HSE06 run on Ti2LaLiO6 (space group R32) finished: computed least direct gap = 3.85 eV, density = 5.04 g/cm³, energy above competing phases = 78 meV/atom
r²SCAN+U run on UMnNiO6 (space group P312) finished: volume = 10.9 Å³/atom
r²SCAN run on MnLiTe2 (space group P3121) finished: volume = 24.0 Å³/atom
r²SCAN run on AlIrTh (space group P-62m) finished: density = 12.10 g/cm³, energy above competing phases = -71 meV/atom, cohesive energy = 6.58 eV/atom, states at Fermi level = 0.52 per eV per atom